With r2SCAN (on a learned potential's structures, which DFT didn't relax again where its forces were small, with any size correction from that potential's own relaxations), we obtain for Pb2Ti3O8 [C2/m] a lowest energy barrier for long-range migration of interstitial Cu of 0.983 eV. Calculations on Ga$_5$Gd$_3$O$_{12}$ garnet with r2SCAN (on a learned potential's structures, which DFT didn't relax again where its forces were small, with any size correction from that potential's own relaxations) yield a lowest energy barrier for long-range migration of interstitial Cu of 0.273 eV.